Computed values

Compound & Symmetry & Method & Remark & ΔHf [eV per atom] \\
\hline
Zr2Ag3 & P4/nmm & PET-OMat-S (machine-learned potential) & - & -0.10 \\
NaAlSnPbO6 & R3 & WC & doubtful: it includes the strain energy of another functional's geometry & -1.81 \\